LiCrSe2 [P-3m1]; PBEsol+DMFT; largest persistent d-electron local moment in the paramagnet: 3.204 μ_B; largest instantaneous d-shell moment m_inst: 3.404 μ_B
NbTiPb2O6 [P4/mmm]; PBEsol+DMFT; largest persistent d-electron local moment in the paramagnet: 0.168 μ_B; largest instantaneous d-shell moment m_inst: 1.461 μ_B; mass enhancement m*/m: 1.226
MoSi7C8 [P3m1], substitutional In impurity at the Si site (site 4 of 7), 14.3% In substitution; PBEsol+DMFT; largest persistent d-electron local moment in the paramagnet: 0.160 μ_B; largest instantaneous d-shell moment m_inst: 1.740 μ_B
TaTiTe [P4/nmm]; PBEsol+DMFT; largest persistent d-electron local moment in the paramagnet: 0.115 μ_B; largest instantaneous d-shell moment m_inst: 1.623 μ_B; mass enhancement m*/m: 1.103
Cr5Al [P4/mmm], (110) surface, 8.1 Å film; PBEsol+DMFT; largest persistent d-electron local moment in the paramagnet: 3.869 μ_B; largest instantaneous d-shell moment m_inst: 4.056 μ_B
Mn2Co3Ge [Cmmm]; PBEsol+DMFT; largest persistent d-electron local moment in the paramagnet: 3.517 μ_B; largest instantaneous d-shell moment m_inst: 3.684 μ_B
VNb2TaN4 [P-6m2], (11-20) facet, 4.3 Å slab; PBEsol+DMFT; largest persistent d-electron local moment in the paramagnet: 0.405 μ_B; largest instantaneous d-shell moment m_inst: 1.794 μ_B; mass enhancement m*/m: 1.194
cubic perovskite strontium ferrate(IV) [Pm-3m], substitutional Ge impurity at the Fe site, 12.5% Ge substitution; PBEsol+DMFT; largest persistent d-electron local moment in the paramagnet: 4.028 μ_B; largest instantaneous d-shell moment m_inst: 4.149 μ_B
CoPd2CuO [P4/mmm]; PBEsol+DMFT; largest persistent d-electron local moment in the paramagnet: 1.358 μ_B; largest instantaneous d-shell moment m_inst: 1.686 μ_B
Mg2HfTi3O10 [Cm]; PBEsol+DMFT; largest persistent d-electron local moment in the paramagnet: 0.000 μ_B; largest instantaneous d-shell moment m_inst: 1.167 μ_B
HCoOCl [P63mc], (11-20) facet, 6.6 Å slab; PBEsol+DMFT; largest persistent d-electron local moment in the paramagnet: 2.898 μ_B; largest instantaneous d-shell moment m_inst: 2.917 μ_B
SrCaCoMoO6 [I-4]; PBEsol+DMFT; largest persistent d-electron local moment in the paramagnet: 2.788 μ_B; largest instantaneous d-shell moment m_inst: 2.837 μ_B
MnAuZn6 [P4/mmm]; PBEsol+DMFT; largest persistent d-electron local moment in the paramagnet: 2.845 μ_B; largest instantaneous d-shell moment m_inst: 3.085 μ_B
Cu3Ni [Pm-3m]; PBEsol+DMFT; largest persistent d-electron local moment in the paramagnet: 0.145 μ_B; largest instantaneous d-shell moment m_inst: 0.954 μ_B; mass enhancement m*/m: 1.298
MoIrO5 [Amm2], substitutional Ta impurity at the Mo site, 1 out of 4; PBEsol+DMFT; largest persistent d-electron local moment in the paramagnet: 0.115 μ_B; largest instantaneous d-shell moment m_inst: 1.580 μ_B
VMoSe4 [P-3m1], substitutional Bi impurity at the vanadium site, 1 out of 6; PBEsol+DMFT; largest persistent d-electron local moment in the paramagnet: 0.700 μ_B; largest instantaneous d-shell moment m_inst: 1.905 μ_B
PdK4P2S8 [P-1]; PBEsol+DMFT; largest persistent d-electron local moment in the paramagnet: 0.016 μ_B; largest instantaneous d-shell moment m_inst: 0.808 μ_B
Cr2B [I4/mcm], (100) surface, 7.6 Å film; PBEsol+DMFT; largest persistent d-electron local moment in the paramagnet: 3.847 μ_B; largest instantaneous d-shell moment m_inst: 4.027 μ_B
Rh2Pt3 [I4/mmm], (001) surface, 9.7 Å film; PBEsol+DMFT; largest persistent d-electron local moment in the paramagnet: 0.259 μ_B; largest instantaneous d-shell moment m_inst: 1.312 μ_B; mass enhancement m*/m: 1.163
NiCoFeB3 [Cm]; PBEsol+DMFT; largest persistent d-electron local moment in the paramagnet: 0.746 μ_B; largest instantaneous d-shell moment m_inst: 1.822 μ_B
RhIrBaB2 [I-4m2], (100) facet, 3.9 Å slab; PBEsol+DMFT; largest persistent d-electron local moment in the paramagnet: 0.018 μ_B; largest instantaneous d-shell moment m_inst: 1.157 μ_B; mass enhancement m*/m: 1.021
Mn2CoAl [F-43m], Ga substituting for Co, 1 in 8; PBEsol+DMFT; largest persistent d-electron local moment in the paramagnet: 3.284 μ_B; largest instantaneous d-shell moment m_inst: 3.507 μ_B
WTiGe4 [F222]; PBEsol+DMFT; largest persistent d-electron local moment in the paramagnet: 0.082 μ_B; largest instantaneous d-shell moment m_inst: 1.634 μ_B; mass enhancement m*/m: 1.065
Ni5Mn [P-62m], (10-10) facet, 7.4 Å slab; PBEsol+DMFT; largest persistent d-electron local moment in the paramagnet: 3.598 μ_B; largest instantaneous d-shell moment m_inst: 3.739 μ_B
SnNiSc [P-62m]; PBEsol+DMFT; largest persistent d-electron local moment in the paramagnet: 0.047 μ_B; largest instantaneous d-shell moment m_inst: 0.994 μ_B; mass enhancement m*/m: 1.111
Mn5Te6 [R-3]; PBEsol+DMFT; largest persistent d-electron local moment in the paramagnet: 3.412 μ_B; largest instantaneous d-shell moment m_inst: 3.584 μ_B
dinickel orthosilicate spinel, substitutional P impurity at the Ni site, 1 out of 8; PBEsol+DMFT; largest persistent d-electron local moment in the paramagnet: 1.892 μ_B; largest instantaneous d-shell moment m_inst: 1.925 μ_B
NbTa2B6 [P-31m]; PBEsol+DMFT; largest persistent d-electron local moment in the paramagnet: 0.103 μ_B; largest instantaneous d-shell moment m_inst: 1.677 μ_B
Ni3PdCo [R3m], (11-20) facet, 5.1 Å slab; PBEsol+DMFT; largest persistent d-electron local moment in the paramagnet: 1.649 μ_B; largest instantaneous d-shell moment m_inst: 1.898 μ_B; mass enhancement m*/m: 3.988
Na2MnSnSe4 [I-4], Cr substituting for Mn, 1 in 4; PBEsol+DMFT; largest persistent d-electron local moment in the paramagnet: 4.805 μ_B; largest instantaneous d-shell moment m_inst: 4.825 μ_B
chromium gallium carbide MAX phase, substitutional Hg impurity at the Ga site, 1 out of 8; PBEsol+DMFT; largest persistent d-electron local moment in the paramagnet: 0.518 μ_B; largest instantaneous d-shell moment m_inst: 2.026 μ_B
NiSr2O3Cl [P4/nmm], (100) facet, 7.6 Å slab; PBEsol+DMFT; largest persistent d-electron local moment in the paramagnet: 0.997 μ_B; largest instantaneous d-shell moment m_inst: 1.474 μ_B; mass enhancement m*/m: 3.402